{"compound": "β-V2N", "space_group": "P-31m", "method": "GGA-PBEsol", "softest optical mode frequency at q = 0 (negative if unstable) [cm⁻¹]": 204.2}
{"compound": "Zn5S2Se2Te", "space_group": "R3m", "system": "+3% biaxial strain in the (10-10) plane", "method": "GGA-PBEsol", "softest optical mode frequency at q = 0 (negative if unstable) [cm⁻¹]": 34.88}
{"compound": "Cd5Se3Te2", "space_group": "Imm2", "system": "-1.6% biaxial strain in the (010) plane", "method": "HSE", "softest optical mode frequency at q = 0 (negative if unstable) [cm⁻¹]": 32.31}
{"compound": "Pb3SiGe4", "space_group": "Amm2", "method": "HSE", "softest optical mode frequency at q = 0 (negative if unstable) [cm⁻¹]": 25.67}
{"compound": "3R-NbSe2", "space_group": "R3m", "system": "-0.5% biaxial strain in the (0001) plane", "method": "rVV10", "softest optical mode frequency at q = 0 (negative if unstable) [cm⁻¹]": 124.0}
{"compound": "ScTiAu4Al2", "space_group": "P4/mmm", "method": "r²SCAN", "softest optical mode frequency at q = 0 (negative if unstable) [cm⁻¹]": 25.61}
{"compound": "Nb3Ge5As", "space_group": "C2", "method": "PET-OMat-S (machine-learned potential)", "softest optical mode frequency at q = 0 (negative if unstable) [cm⁻¹]": 108.6}
{"compound": "Zr5Ta", "space_group": "P-62m", "method": "HSE", "softest optical mode frequency at q = 0 (negative if unstable) [cm⁻¹]": 88.56}
{"compound": "AcSCl", "space_group": "F-43m", "system": "+1% biaxial strain in the (111) plane", "method": "GGA-PBEsol", "softest optical mode frequency at q = 0 (negative if unstable) [cm⁻¹]": 153.3, "orientationally averaged electronic relative permittivity ε_r,∞": 4.840, "orientationally averaged refractive index in the long-wavelength limit": 2.200, "Δn (n_e − n_o)": -0.002}
{"compound": "Ti2HgCl4", "space_group": "C2/m", "system": "at 1.5 GPa", "method": "r2SCAN+D3(BJ)", "softest optical mode frequency at q = 0 (negative if unstable) [cm⁻¹]": 16.37}
{"compound": "NbAu2", "space_group": "P6/mmm", "method": "r²SCAN", "softest optical mode frequency at q = 0 (negative if unstable) [cm⁻¹]": 58.36}
{"compound": "MnCo2Pb3", "space_group": "Cmmm", "system": "on the lattice of MnCo2Sn3", "method": "SevenNet-l3i5 (machine-learned potential)", "softest optical mode frequency at q = 0 (negative if unstable) [cm⁻¹]": 26.90}
{"compound": "Ta2W2Cu", "space_group": "C2/m", "method": "HSE", "softest optical mode frequency at q = 0 (negative if unstable) [cm⁻¹]": 72.42}
{"compound": "MgAs2O6", "space_group": "P-31m", "method": "SevenNet-0 (machine-learned potential)", "softest optical mode frequency at q = 0 (negative if unstable) [cm⁻¹]": 181.6}
{"compound": "Au2HgTe2", "space_group": "Pmmn", "method": "r²SCAN", "softest optical mode frequency at q = 0 (negative if unstable) [cm⁻¹]": 18.79}
{"compound": "InGa3AlAs2Sb3", "space_group": "Cm", "system": "at 3 GPa", "method": "GGA-PBEsol", "softest optical mode frequency at q = 0 (negative if unstable) [cm⁻¹]": 31.72}
{"compound": "HfTi3Ga4Sb4", "space_group": "I4mm", "method": "GGA-PBEsol", "softest optical mode frequency at q = 0 (negative if unstable) [cm⁻¹]": 66.07}
{"compound": "L12 TiPd3", "space_group": "Pm-3m", "system": "+1.5% biaxial strain in the (111) plane, other dimensions held", "method": "r²SCAN", "softest optical mode frequency at q = 0 (negative if unstable) [cm⁻¹]": 119.4}
{"compound": "Cr2CSn", "space_group": "P6_3/mmc", "system": "on the lattice of V2CSn", "method": "SevenNet-0 (machine-learned potential)", "softest optical mode frequency at q = 0 (negative if unstable) [cm⁻¹]": 55.64}
{"compound": "MnGa", "space_group": "P213", "method": "GGA-PBEsol", "softest optical mode frequency at q = 0 (negative if unstable) [cm⁻¹]": 78.28}
{"compound": "RbF2", "space_group": "I4/mmm", "system": "+3% uniaxial strain along [100]", "method": "AM05", "softest optical mode frequency at q = 0 (negative if unstable) [cm⁻¹]": 67.72}
{"compound": "WPd3", "space_group": "I4/mmm", "system": "+2% uniaxial strain along [110]", "method": "GGA-PBEsol", "softest optical mode frequency at q = 0 (negative if unstable) [cm⁻¹]": 111.5}
{"compound": "Zr2SSeTe2", "space_group": "Imm2", "method": "GGA-PBEsol", "softest optical mode frequency at q = 0 (negative if unstable) [cm⁻¹]": 50.01}
{"compound": "YBi3O4Se2", "space_group": "Amm2", "system": "+1% biaxial strain in the (001) plane, other dimensions held", "method": "GGA-PBEsol", "softest optical mode frequency at q = 0 (negative if unstable) [cm⁻¹]": 50.16, "orientationally averaged electronic relative permittivity ε_r,∞": 10.65, "orientationally averaged refractive index in the long-wavelength limit": 3.263}
{"compound": "TiNbMoCu", "space_group": "F-43m", "method": "GGA-PBEsol", "softest optical mode frequency at q = 0 (negative if unstable) [cm⁻¹]": 173.2}
{"compound": "W3NbC2N2", "space_group": "Pmm2", "method": "PET-OMat-S (machine-learned potential)", "softest optical mode frequency at q = 0 (negative if unstable) [cm⁻¹]": 105.3}
{"compound": "Hg5S2SeTe2", "space_group": "I-4m2", "method": "GGA-PBEsol", "remark": "metallic, and in good metals electrons carry most of the heat; the lattice part leaves out scattering by electrons, so may be too high", "softest optical mode frequency at q = 0 (negative if unstable) [cm⁻¹]": 12.19, "average lattice thermal conductivity at 300 K [W/m·K]": 0.498, "lattice thermal conductivity perpendicular to the c axis at 300 K [W/m·K]": 0.541, "mean phonon thermal conductivity κ_ph at 300 K, excluding phonon-isotope scattering [W/m·K]": 0.499}
{"compound": "Ir2SnPb3", "space_group": "Pn-3m", "method": "PET-OMAD-S+D3(BJ) (machine-learned potential)", "softest optical mode frequency at q = 0 (negative if unstable) [cm⁻¹]": 53.08}
{"compound": "Rb2BaCd2O4", "space_group": "C2/m", "method": "r²SCAN", "softest optical mode frequency at q = 0 (negative if unstable) [cm⁻¹]": 57.69, "orientationally averaged electronic relative permittivity ε_r,∞": 3.529, "orientationally averaged refractive index in the long-wavelength limit": 1.879}
{"compound": "Ba5In", "space_group": "P4/mmm", "system": "+1.2% biaxial strain in the (100) plane", "method": "HSE", "softest optical mode frequency at q = 0 (negative if unstable) [cm⁻¹]": 20.65}
{"compound": "AlB2-type ScB2", "space_group": "P6/mmm", "method": "HSE03", "softest optical mode frequency at q = 0 (negative if unstable) [cm⁻¹]": 426.3}
{"compound": "Ti3Au", "space_group": "P4/mmm", "system": "-1% biaxial strain in the (001) plane", "method": "BEEF-vdW", "softest optical mode frequency at q = 0 (negative if unstable) [cm⁻¹]": 98.19}